Crystal & Symmetry & Method & D(EF) [per eV per atom] \\
\hline
CaNiIrP2 & I-4m2 & DFT-r2SCAN & 0.62 \\